DFT results

At the r²SCAN level, Sn$_2$PtSr (P2$_1$/m) shows a CIE L* of 73, a redness (a*) of -2, a CIELAB b* of -2 and a C* (CIELAB color) of 3.